Task: estimate the r2SCAN+U result for Na2LiTiCl6 (P1).
Answer: N_v at 300 K 5.1e+20 cm^-3, energy separation to the next valence band of the same spin 1.63 eV and ΔE to VB top of opposite spin 1.71 eV

Task: estimate the r2SCAN result for AgVO₃ (Cmcm).
Answer: V–O nearest-neighbor distance 1.62 Å and Ag–O nearest-neighbor distance 2.18 Å

Q: What does r2SCAN+rVV10 give for C₁₆H₈Cl₃Cu₂N₄S₄Se₄ (P1̄)?
A: The hyperbolic bandwidth is 0.35 eV and the ⟨ε_2^inter⟩ (800–2500 nm) is 1.0.

Q: What does r2SCAN+rVV10 give for Cs₆OS₂ (P2₁/c)?
A: The Cs–O nearest-neighbor distance is 2.73 Å and the Cs–S nearest-neighbor distance is 3.40 Å.

Q: What does r2SCAN give for ordered SrIn₀.₅Ga₃.₅ (P4̄m2)?
A: The unscreened Drude plasma frequency ħω_p is 4.30 eV, the smallest principal Drude plasma energy ħω_p is 2.47 eV, the first (lowest) plasmon energy is 12.61 eV, the solar energy absorption of an opaque layer is 38 %, the visible transmittance T_vis at a film thickness of 10 nm is 16 % and the hyperbolic bandwidth is 0.21 eV.

Q: What does r2SCAN give for PrNi₂In (Pmma)?
A: The principal EFG component V_zz at the In site is 5.71 ×10²¹ V/m², the EFG asymmetry parameter η at the In site is 0.08, the absolute value of the nuclear quadrupole coupling constant of indium is 107 MHz and the highest nuclear quadrupole resonance frequency of indium is 17.8 MHz.

Task: estimate the r2SCAN result for Mo2CrIr5 (Amm2).
Answer: average QTAIM atomic volume of Mo 12.2 Å^3, average QTAIM atomic volume of Cr 9.2 Å^3 and average QTAIM atomic volume of Ir 16.1 Å^3

Task: estimate the r2SCAN shifted to the HSE06 gap result for Ag10Ge3S11 (P-1).
Answer: refractive index extrapolated to infinite wavelength 2.60, ε_inf 6.76, refractive index at a wavelength of 589 nm 2.83, Δn(λ → ∞) 0.056, optical anisotropy Δn (589 nm) 0.046 and absorption threshold for vertical transitions at α = 1 μm⁻¹ 2.41 eV